r2SCAN+rVV10 predicts that La3Ac4Te8 (space group I4/mmm) has a shear modulus of 24 GPa and a Young modulus of 62 GPa.

r²SCAN predicts that Ba2TiNb4O9 (space group P4/mmm) has a shear modulus of 117 GPa and a Young modulus of 293 GPa.

r²SCAN gives RbCo2Sb2 (space group I4/mmm) a shear modulus of 18 GPa and a Young modulus of 44 GPa.

r²SCAN gives β1-Cu3Al (space group Fm-3m) a shear modulus of 43 GPa.

r²SCAN predicts that Sr3In4Ga2As6 (space group P63mc) has a shear modulus of 35 GPa and a Young modulus of 86 GPa.

r2SCAN+rVV10 gives HgP2 (space group Pna21) a shear modulus of 33 GPa and a Young modulus of 84 GPa.

r²SCAN gives Ba4SrO5 (space group I4/m) a shear modulus of 40 GPa and a Young modulus of 102 GPa.

r²SCAN predicts that W4Re2C5 (space group R3m) has a shear modulus of 286 GPa and a Young modulus of 693 GPa.

r²SCAN gives zinc-blende MgSe (space group F-43m) a shear modulus of 18 GPa and a Young modulus of 47 GPa.

r2SCAN+rVV10 gives CuCd2AlTe4 (space group I-42m) a shear modulus of 18 GPa and a Young modulus of 49 GPa.

r²SCAN predicts that BaPbS3 (space group Pnma) has a shear modulus of 22 GPa and a Young modulus of 58 GPa.

r2SCAN+U gives MnSnGeO6 (space group P312) a shear modulus of 126 GPa and a Young modulus of 319 GPa.

r2SCAN+rVV10 predicts that LaPrTe2 (space group R-3m) has a shear modulus of 23 GPa and a Young modulus of 62 GPa.

PBEsol gives BaTc2B2 (space group I4/mmm) a shear modulus of 35 GPa and a Young modulus of 94 GPa.

r²SCAN gives skutterudite CeFe4P12 a shear modulus of 145 GPa and a Young modulus of 339 GPa.

r2SCAN+rVV10 predicts that BaPdAs2O7 (space group C2/m) has a shear modulus of 17 GPa and a Young modulus of 44 GPa.